Formula, Symmetry, System, Theory, Remark, Result
TaVN₂, No. 8, "C atom occupying a N lattice site (C_{N}) (site 2 of 6), 8.33% C", revPBE, -, D(E) averaged from about 0.4 eV below to about 0.4 eV above EF 0.192 states/eV per atom
AlRu, No. 166, -, PBE, -, "D(E) averaged from about 0.4 eV below to about 0.4 eV above EF 0.755 states/eV per atom; polarization-averaged intraband plasma energy 7.689 eV; in-plane Drude plasma frequency 7.690 eV; c-axis Drude plasma frequency 7.687 eV; product of resistivity and electron mean free path, averaged over directions 5.634 10⁻¹⁶ Ω m²; ρλ figure of merit for basal-plane transport 5.646 10⁻¹⁶ Ω m²"
AgCuAl₃, No. 156, -, r2SCAN, -, D(E) averaged from about 0.4 eV below to about 0.4 eV above EF 0.258 states/eV per atom
WMo₂C₃, No. 187, "neutral W monovacancy (V_{W}), 24-atom cell", LAK, -, D(E) averaged from about 0.4 eV below to about 0.4 eV above EF 0.263 states/eV per atom
Ti₃C₂Ge MAX phase, -, -, r2SCAN, -, D(E) averaged from about 0.4 eV below to about 0.4 eV above EF 0.298 states/eV per atom
Ge₂SiC, No. 115, -, r²SCAN+D3(BJ), -, D(E) averaged from about 0.4 eV below to about 0.4 eV above EF 0.057 states/eV per atom
Ba₂HfTaO₆, No. 123, "N atom occupying an O lattice site (N_{O}) (next to 2 Ta), 8.33% N", PBEsol, -, D(E) averaged from about 0.4 eV below to about 0.4 eV above EF 0.128 states/eV per atom
shandite-type Ni₃Sn₂S₂, -, "Cl atom occupying a S lattice site (Cl_{S}), 1 in 8", PBEsol, doubtful, D(E) averaged from about 0.4 eV below to about 0.4 eV above EF 0.452 states/eV per atom